phonons at Γ and the response to a field (r²SCAN+rVV10) gives Ge₃Te₂Se (P3m1, no. 156) (temperature: 900, bands: hse06, carriers: electrons, doping: 19) a static permittivity, as AMSET was given it of 83.4 and a polar phonon's effective energy of 20 meV.
phonons at Γ and the response to a field (r²SCAN+rVV10) gives Mg₃Sb₂ (P2₁3, no. 198) (temperature: 300, bands: hse06, carriers: electrons, doping: 19) a static permittivity, as AMSET was given it of 14.9 and a polar phonon's effective energy of 30 meV.
phonons at Γ and the response to a field (r²SCAN) predicts that ScAgS₂ (R3̄m, no. 166) (temperature: 600, bands: hse06, carriers: holes, doping: 19) has a static permittivity, as AMSET was given it of 29.7 and a polar phonon's effective energy of 29 meV.
phonons at Γ and the response to a field (r²SCAN+rVV10) predicts that W₂NbCsSe₆ (P6̄2m, no. 189) (temperature: 600, bands: hse06, carriers: electrons, doping: 19) has a static permittivity, as AMSET was given it of 10.0 and a polar phonon's effective energy of 10 meV.